Simulation summary

NaMgAl₁₃Te₂₀ (P1) / r2SCAN+rVV10 / ρ: 4.41 g/cm^3 / energy above the convex hull of competing phases: 10 meV per atom / cohesive energy of the solid: 3.49 eV atom⁻¹